Ta2TiC3 (tantalum titanium carbide) (P-3m1), fixed Hf2TiC3 cell by optB88-vdW → near-Fermi-level density of states (DOS, window half-width ≈ 0.2 eV) 0.346 states/eV per atom
SbGaSe2Te (C2/m), +3% (100) biaxial strain, out-of-plane dimension fixed by r2SCAN+D3(BJ) (remark: doubtful) → near-Fermi-level density of states (DOS, window half-width ≈ 0.2 eV) 0.254 states/eV per atom, energy difference ΔE with respect to the unstrained lattice 14.73 meV atom⁻¹
Cd2SeTe (R-3m) by revPBE → near-Fermi-level density of states (DOS, window half-width ≈ 0.2 eV) 0.307 states/eV per atom, Fermi-surface average of v_F 4.254 10⁵ m/s
TiBi2AlO6 (titanium bismuth aluminum oxide) (R-3), (0001) in-plane biaxial strain of -1.2% by r2SCAN → near-Fermi-level density of states (DOS, window half-width ≈ 0.2 eV) 0.352 states/eV per atom